| formula | space group | method | calculated least direct gap by G0W0 with spin-orbit coupling [eV] | calculated excess of the least direct gap over the band gap by G0W0 with spin-orbit coupling [eV] |
|---|---|---|---|---|
| rhombohedral Sr3(BO3)2 (strontium orthoborate) | R-3c, no. 167 | G₀W₀@r2SCAN (with r2SCAN's spin-orbit coupling added) | 7.41 | 0.02 |
| Ba6Y2Ga4O15 | P2/c | G₀W₀@r2SCAN (with r2SCAN's spin-orbit coupling added) | 5.99 | 0.00 |
| BiScO3 | R3c | G₀W₀@r2SCAN (with r2SCAN's spin-orbit coupling added) | 4.45 | 0.13 |
| cubic Be3Te4Zn | P-43m, no. 215 | G₀W₀@r2SCAN (with r2SCAN's spin-orbit coupling added) | 2.87 | 0.00 |
| monoclinic Ba6In4O15Y2 | P2/c, no. 13 | G₀W₀@r2SCAN (with r2SCAN's spin-orbit coupling added) | 3.96 | 0.00 |
| tetragonal Sr2YTaO6 (strontium yttrium tantalate) | I4/m, no. 87 | G₀W₀@r2SCAN (with r2SCAN's spin-orbit coupling added) | 6.06 | 0.06 |
| monoclinic Nb2O8TiZn | P2, no. 3 | G₀W₀@r2SCAN (with r2SCAN's spin-orbit coupling added) | 4.32 | 0.04 |
| orthorhombic S3Sb4Se3 | Pmc21, no. 26 | G₀W₀@r2SCAN (with r2SCAN's spin-orbit coupling added) | 1.59 | 0.12 |